| compound | system | functional | remark | Hirshfeld spin moment of Cd [μ_B] | net spin moment [μ_B] |
|---|---|---|---|---|---|
| one Cd atom on free-standing monolayer 1T-HfSe2 with two Se vacancies, one in each face and as close as they can be | where it lands | r²SCAN+rVV10 | the spin state depends on the k-mesh | 0.00 | 0.0 |